{"formula": "gas-phase reaction Sn(iBu)Cl3 → SnHCl3 + Me2C=CH2", "xc": "transition-state theory on PBE0-D3(BJ)", "remark": "not checked against measurements", "log10 k∞ (s⁻¹) at 200 °C": -15.8, "log10 k∞ (s⁻¹) at 300 °C": -10.8, "log10 k∞ (s⁻¹) at 400 °C": -7.2}
{"formula": "fully H-covered Si(111) (one terminal H per top Si)", "case": "Si atom (in C3H9Si; bonded to 3 C, and to Si of the surface) of the adsorbed product of the step Si-H* + SiMe3(NMe2) → Si-SiMe3* + HNMe2, coverage 0.87 × 10¹⁴ cm⁻²", "xc": "r2SCAN+rVV10", "remark": "the product may have lower forms", "bond length d(Si-C) [Å]": 1.87, "Si–Si(surface) bond distance [Å]": 2.39, "vertical offset Δz from the highest non-H atom of the pre-adsorption surface [Å]": 2.5}
{"formula": "aqueous-phase scission of the aluminum–oxygen bond in AlF2(H2O)-OAl(OH)2(H2O) (a molecular model for Al2O3) by the F⁻ ion", "case": "3 added explicit waters, c(etchant) = 1 mol/L, via initial addition of the new group to the metal", "xc": "r2SCAN-D4/SMD//B3LYP-D4", "remark": "this method missed its lab check; the metal has fewer neighbors than in many solids, so may react far more easily than its film; the metal may hold too few waters; ωB97M-V's barriers on metals are below measured ones; forms with a further bridge, which can be much lower, were left out", "ΔG‡(25 °C, largest rise from reactants or any earlier minimum) [kJ mol⁻¹]": 32.1, "log10 of the pseudo-first-order Eyring rate constant per bond in s⁻¹ at 25 °C and 1 mol/L etchant": 7.2}
{"formula": "bare Ru(0001) versus amorphous Si2N2O with 1.7 NH2, 3.4 OH and 3.4 NH per nm²", "case": "initial uptake of bis(ethylcyclopentadienyl)ruthenium with no inhibitor, p_precursor = 10 Pa", "xc": "transition-state theory on optB88-vdW//r2SCAN+rVV10 (no better than guessing on published processes)", "remark": "r2SCAN+rVV10 missed its lab check on sticking probabilities; first steps on ideal surfaces, not a film's selectivity; one patch of a glass that a learned potential made; the slab has a lower form; this approach missed its lab check on selectivity; uptake on Ru(0001) may be too high; uptake on Si2N2O may be too high", "log10 of the ratio of the uptake rate on Ru(0001) to that on Si2N2O at 150 °C": 20.8, "log10 of the ratio of the uptake rate on Ru(0001) to that on Si2N2O at 250 °C": 16.7, "log10 of the ratio of the uptake rate on Ru(0001) to that on Si2N2O at 350 °C": 14.0}
{"formula": "amorphous In-Ga-Zn oxide (In:Ga:Zn = 1:1:4)", "case": "Zn atom (bonded to 4 O; 3.51 Å from the defect) at interstitial H (charge -1; as H on metal; nearest metals Zn at 1.7 Å, Zn at 1.7 Å, In at 2.8 Å, Ga at 3.0 Å and Zn at 3.4 Å)", "xc": "r2SCAN", "remark": "not checked against measurements; a learned potential made the glass; usually not the lowest form at this charge; without the cell's charged background, about 0.2 eV higher per unit of positive charge; with the core hole its sign may differ", "initial-state Zn 1s core-level shift (CLS) from the mean Zn binding energy in the defect-free film [eV]": 0.24, "initial-state Zn 1s core-level binding energy shift relative to the same atom in the defect-free structure [eV]": 0.04}
{"formula": "RuHfSi", "sg": "Ima2", "case": "r2SCAN-relaxed structure, c < a < b", "xc": "r2SCAN + Boltzmann transport with a constant mean free path", "remark": "not checked against measurements", "three-axis-averaged transverse orbital Δρ/ρ(0) at Bℓ = 100 T nm (ℓ the mean free path) [%]": 1.9, "three-axis-averaged transverse orbital Δρ/ρ(0) at Bℓ = 1000 T nm (ℓ the mean free path) [%]": 41, "three-axis-averaged longitudinal orbital magnetoresistance at Bλ = 100 T·nm [%]": 0.52, "three-axis-averaged longitudinal orbital magnetoresistance at Bλ = 1000 T·nm [%]": 9.4}
{"formula": "gaseous TeS", "case": "name: tellurium monosulfide", "xc": "ωB97X-D3(BJ)", "net atomic charge of tellurium in the Hirshfeld scheme [e]": 0.15, "net atomic charge of sulfur in the Hirshfeld scheme [e]": -0.15, "unpaired spin population on tellurium from Hirshfeld analysis": 1.19, "unpaired spin population on sulfur from Hirshfeld analysis": 0.81}
{"formula": "initially bare amorphous HfO2 surface at an adsorbed HF coverage of 0.8 nm⁻²", "case": "1.20 nm² slab cell", "xc": "r2SCAN+rVV10", "remark": "from a provisional projection; one patch of a glass that a learned potential made", "average H–O ICOHP of added H bonded to 1 O [eV]": -9.29, "mean ICOBI per H–O bond, added H with 1 O neighbours": 0.79}
{"formula": "Cu", "sg": "Fm-3m", "case": "free-standing 0.62 nm thick (111) film, 3 atomic layers, with 9 H atoms/nm² adsorbed in an ordered layer on the top face", "xc": "r2SCAN", "adsorption height of H relative to the highest film atom [Å]": 0.85, "shortest H–Cu adsorbate–substrate distance [Å]": 1.70}
{"formula": "the reaction CHNH2* → CHNH* + H* on Ni/Si-terminated NiSi(010) (axes b < a < c)", "xc": "optB88-vdW//rev-vdW-DF2", "remark": "not checked against measurements", "reaction energy with each species adsorbed separately [eV]": -0.19}
{"formula": "the gas-phase dissociative ionization e⁻ + YHCl2 → YCl2 + H⁺ + 2 e⁻", "xc": "ωB97M-V//ωB97X-D3(BJ)", "remark": "not checked against measurements", "reaction threshold energy from thermochemistry at 0 K [eV]": 16.53}
{"formula": "the gas-phase dissociation 2-C4F8⁻ → CF3CFCCF3⁻ + F", "case": "parent molecule: (E)-octafluoro-2-butene", "xc": "ωB97M-V//ωB97X-D3(BJ)", "remark": "not checked against measurements; the ion is twisted about the double bond", "ΔE_diss(0 K) [eV]": 2.64}
{"formula": "low-density amorphous InGaZnO4 (4.75 g/cm³)", "case": "O atom (neighbours Ga at 1.96 Å (which has 5 O), In at 2.07 Å (5 O), In at 2.12 Å (4 O); H at 2.26 Å; 2.26 Å from the defect) at interstitial H (charge 0; as H on metal; nearest metals Zn at 1.8 Å, Zn at 1.8 Å, In at 2.7 Å, Ga at 2.9 Å and In at 3.1 Å)", "xc": "LAK on r2SCAN geometries", "remark": "a learned potential made the glass; the structure isn't a minimum in HSE06; this form is never the stable one in HSE06", "isotropic ¹⁷O hyperfine constant a_iso [MHz]": -37.1, "¹⁷O HFC tensor principal value of least magnitude [MHz]": -18.0, "¹⁷O hyperfine coupling A_yy (intermediate-magnitude principal value) [MHz]": -18.3, "¹⁷O hyperfine tensor eigenvalue of greatest magnitude [MHz]": -75.1}
{"formula": "the aqueous half-reaction [Fe(C3H2O4)(H2O)4]⁺ + e⁻ ⇌ [Fe(C3H2O4)(H2O)4]", "case": "ligand, in any protonation state: malonate", "xc": "LC-ωPBE-D3(BJ)/SMD//B3LYP-D4 with no outer waters and a literature proton hydration energy", "remark": "the same calculation in ωB97M-V/SMD missed its lab check; the method's mean absolute error on like measurements is 0.44 V", "E° vs SHE [V]": 1.04}
{"formula": "clean (110) surface of molybdenum", "case": "reaction HfCl4 → HfCl4* (between the inhibitors) at a full inhibitor layer of 3-hexyne (bound by hexyne → C6H9* + ½ H2; 3.3 per nm²), less one molecule per cell,, 1.54 nm² slab cell, gas phase at 10 Pa", "xc": "transition-state theory on rev-vdW-DF2//r2SCAN+rVV10", "remark": "not checked against measurements; from a constrained structure, not a true saddle; the top may be a constrained point on the way into the layer; with estimated vibrations", "base-10 logarithm of the unimolecular rate constant from the adsorbed state in s⁻¹ at 250 °C": 9.4}
{"formula": "clean (110) surface of tungsten", "case": "reaction MoOCl4 → MoOCl3* + Cl* at a full inhibitor layer of (dimethylamino)trimethylsilane (bound by SiMe3(NMe2) → SiC5H14N* + ½ H2; 2.0 per nm²), in-plane cell area 1.48 nm²", "xc": "r2SCAN+rVV10", "remark": "the inhibitors move aside, over an unknown barrier", "r‡(Mo–Cl) for the reacting atoms [Å]": 2.86, "r‡(Mo–W) for the reacting atoms [Å]": 2.89, "r‡(Cl–W) for the reacting atoms [Å]": 2.51}
{"formula": "[MoF(OH)3(H2O)2] in aqueous solution", "case": "distorted octahedral, triplet", "xc": "B3LYP-D4/C-PCM with no outer waters", "O–H bond length for the most positively charged H [Å]": 0.973, "zero-point energy [kJ mol⁻¹]": 239.3, "coordination number of Mo": 6}
{"formula": "non-crystalline In–Ga–Zn oxide with [In]:[Ga]:[Zn] = 1:2:1", "case": "Zn atom (bonded to 4 O; to 5 O without the defect; 2.34 Å from the defect) at an O vacancy holding two H (charge +2; as one H on metal and a hydroxyl; the missing O was bonded to 1 In, 2 Ga and 1 Zn; nearest metals Ga at 1.7 Å, Ga at 2.2 Å, In at 2.4 Å, Zn at 2.5 Å and Zn at 3.6 Å)", "xc": "LAK on r2SCAN geometries", "remark": "such values missed their lab check; a learned potential made the glass", "⁶⁷Zn C_Q [MHz]": 25.6}
{"formula": "rutile GeO2", "sg": "P4_2/mnm", "case": "point defect Zn(Ge), ground-state structure at each charge state q", "xc": "HSEsol", "remark": "not checked against measurements", "defect relaxation volume for q = 0 [Å3]": 7.7}
{"formula": "Nb7B6C3", "sg": "Cmmm", "case": "r2SCAN structure, axes a < c < b", "xc": "r2SCAN + spin-orbit coupling", "resistivity–mean free path product for transport along a, constant-λ approximation [×10⁻¹⁶ Ω m²]": 19.6, "b-axis ρ₀λ figure of merit in the constant-mean-free-path approximation [×10⁻¹⁶ Ω m²]": 50.9, "resistivity–mean free path product for transport along c, constant-λ approximation [×10⁻¹⁶ Ω m²]": 20.6, "resistivity scaling figure of merit ρλ (constant-λ approximation, from orientation-averaged σ) [×10⁻¹⁶ Ω m²]": 25.2}
{"formula": "2H-MoS2", "case": "point defect P(i)", "xc": "HSE06", "remark": "a lower state may be missing; this method missed its lab check on levels", "no-phonon line energy for electron trapping by the defect in charge state 0 [eV]": 1.28, "d_FC (electron capture, initial charge state 0) [eV]": 0.09, "avg. phonon energy (e⁻ capture at q = 0) [meV]": 47, "lower bound on the HR factor for electron capture at charge 0": 1.9, "classical ΔE_b for nonradiative electron capture at charge 0 [eV]": 3.91, "peak emission energy E_em for electron capture at charge 0 (if radiative) [eV]": 1.19}
{"formula": "gas-phase reaction SiF3(OCH2CF3) → SiF3 + OCH2CF3", "xc": "a collision-limit estimate on r2SCAN-D4//PBE0-D3(BJ)", "remark": "not checked against measurements", "upper-limit estimate of log10(k_∞ / s⁻¹) at T = 200 °C": -34.3, "upper-limit estimate of log10(k_∞ / s⁻¹) at T = 300 °C": -24.9, "upper-limit estimate of log10(k_∞ / s⁻¹) at T = 400 °C": -18.2}
{"formula": "an O vacancy in amorphous In-Ga-Zn oxide (In:Ga:Zn = 5:1:6)", "case": "mean over samples, Fermi level at the conduction band minimum, against ½O2", "xc": "HSE06 (relaxed in HSE06)", "remark": "a learned potential made the glass; not checked against measurements", "E_f at the most stable site (q = +2) [eV]": 1.73, "E_f at the most stable site (q = 0) [eV]": 2.46}
{"formula": "one Ir atom on free-standing pristine monolayer 1H-MoTe2", "xc": "RPBE on r2SCAN+rVV10 geometries", "remark": "not checked against measurements; a trap on the path costs more to leave", "ΔE‡ for passage through the sheet, relative to the landing site [eV]": 0.36}
{"formula": "α-Al2O3", "sg": "R-3c", "case": "(Cl(O) + H(i)) complex, charge +2, C1 symmetry, local vibrational mode: the 2nd highest of 3, a bend or wag of H across its bond to O", "xc": "r2SCAN", "wave number within the harmonic approximation [cm^-1]": 1264, "harmonic wavenumber with deuterium substituted for the hydrogen atom of the defect [cm^-1]": 934, "harmonic wavenumber after ¹⁶O → ¹⁸O isotopic substitution of one oxygen atom 0.99 Å from the defect's hydrogen [cm^-1]": 1262}
{"formula": "V2N", "sg": "P-31m", "case": "H migration by the interstitial mechanism, at the highest saddle for diffusion in three dimensions, H next to 4 V and 3 N", "xc": "r2SCAN", "lower H vibrational frequency ħω normal to the jump path in a rigid host lattice [meV]": 206, "vibrational quantum of H for the higher of two modes orthogonal to the reaction coordinate (rigid host) [meV]": 255}
{"formula": "an extra Cu atom in amorphous GeSe", "case": "charge 0, mean over cells' lowest sites", "xc": "DD-PBE0 on r2SCAN geometries", "remark": "not checked against measurements; a learned potential made the glass; charge or spin leaves the guest in some cells", "solution energy relative to a free Cu atom [eV]": -3.11}
{"formula": "thermal ALD of RuSi on Ru/Si-terminated CsCl-type RuSi(110) from RuCp2, then SiH3Cl", "case": "doses: 10 Pa for 2 s then 100 Pa for 10 s, with 5 s purges", "xc": "a mean-field microkinetic model on optB88-vdW//rev-vdW-DF2 (worse than guessing on published processes)", "remark": "this model missed its lab check; growth from the precursor alone may be false; the model has no sink for the precursor's carbon, so any that stays limits growth; some by-products' volatility is assumed; saturation is unsure, as dense layers rebuild the surface; no growth of RuSi, with solid C favoured; that may be false, as this functional puts deposition too far uphill", "net number of Ru atoms deposited per unit area per cycle at 100 °C [atoms/nm²]": 0.00, "net number of Si atoms deposited per unit area per cycle at 100 °C [atoms/nm²]": 0.00, "net number of Ru atoms deposited per unit area per cycle at 200 °C [atoms/nm²]": 0.00, "net number of Si atoms deposited per unit area per cycle at 200 °C [atoms/nm²]": 0.00}
{"formula": "gaseous CdI2", "case": "name: cadmium diiodide", "xc": "r2SCAN-D4//ωB97X-D3(BJ)", "remark": "not checked against measurements; probably a little low, as the bonds to iodine come out too short", "vertical electron affinity [eV]": 0.73, "anion vertical electron detachment energy (VEDE) [eV]": 2.50}
{"formula": "MeOH adsorbed on bare anatase TiO2(101)", "case": "associative (non-dissociative) adsorption at 0.86 nm⁻²", "xc": "RPBE-D3//r2SCAN+rVV10", "adsorption energy, negative when adsorption is favourable [eV]": -0.94}
{"formula": "the aqueous reaction H2O + Si(GeH3)2(SiH3)(SiH2OH) → SiH2(OH)2 + SiH(GeH3)2(SiH3)", "case": "undissociated molecules at 1 mol/L in pure water, no explicit solvent", "xc": "LC-ωPBE-D3(BJ)/SMD//B3LYP-D4", "remark": "checked against only a few measurements", "ΔG at 25 °C [kJ mol⁻¹]": -87.3}
{"formula": "an O vacancy near the interface of amorphous Al2O3 on amorphous In3GaZn2O8", "case": "2.4 Å into the amorphous In3GaZn2O8 from interface 2, total charge 0, reaction: the O vacancy + H2 → 2 H on its cations", "xc": "r2SCAN", "remark": "one path at one site in one model; only H's modes are counted; not checked against measurements", "ΔZPE of the forward barrier for H [eV]": -0.140, "ZPE correction to the forward barrier (D) [eV]": -0.099, "zero-point contribution to the barrier of the back reaction with hydrogen [eV]": -0.108, "zero-point energy correction to the reverse barrier for deuterium [eV]": -0.077, "change in reaction energy due to zero-point energy, for hydrogen [eV]": -0.031, "zero-point energy correction to the reaction energy, with deuterium [eV]": -0.022}